DFT results

With GGA-PBEsol, we obtain for AgCo2Ge (silver cobalt germanide) (Fm-3m) (using the LiCo2Ge cell parameters) a density of states within about 0.2 eV of the Fermi level of 0.779 states/eV per atom, a mean Fermi velocity of 2.555 10⁵ m/s and a largest spin moment on one atom of 0.002 μB.
With LAK, we obtain for CsCl-type YCu a density of states within about 0.2 eV of the Fermi level of 0.581 states/eV per atom and a mean Fermi velocity of 6.122 10⁵ m/s.
With SevenNet-0 (machine-learned potential), we obtain for VTaCP (P-6m2) a lowest optical phonon at the zone centre (negative if imaginary) of -94.47 cm⁻¹.
Calculations on tetragonal LaC2 (I4/mmm) (at 12 GPa) with r²SCAN yield a density of states within about 0.2 eV of the Fermi level of 0.291 states/eV per atom, a mean Fermi velocity of 8.114 10⁵ m/s, a Drude plasma energy (mean over directions) of 6.185 eV, a Drude plasma energy (in the basal plane) of 5.686 eV, a Drude plasma energy (along c) of 7.078 eV and a resistivity times mean free path, ρλ (mean over directions) of 11.74 10⁻¹⁶ Ω m².
With MS2, we obtain for intermetallic AgAl3 (P6_3/mmc) a density of states within about 0.2 eV of the Fermi level of 0.430 states/eV per atom.
Calculations on NaLuS2 (C2/m) with GGA-PBEsol yield a density of 5.141 g/cm³, a mean distance to the nearest neighbour of 2.720 Å and a mean distance from Lu to its 6 nearest neighbours of 2.670 Å.
With TPSS, we obtain for intermetallic AgIr3 (Pm-3m) a volume of 14.9 Å³ per atom.
Calculations on MgZnO2 (magnesium zinc oxide) (R3m) ((0001) in-plane biaxial strain of -0.75%) with PET-MAD-S 1.6 (machine-learned potential) yield an energy relative to the unstrained cell of 1.001 meV/atom and a mean in-plane stress, positive in tension of -1.918 GPa.